DFT results

We ran RPBE//rev-vdW-DF2 on Al(C2H5)3F(ads) on RhAl(110) with Al/Rh termination (remark: the same calculation in rev-vdW-DF2 missed its lab check; a bond is so stretched that an adsorbate may be little more than its pieces) and found that its formation energy w.r.t. Al(s) + CH4(g) + HF(g) + H2(g) is 4.07 eV.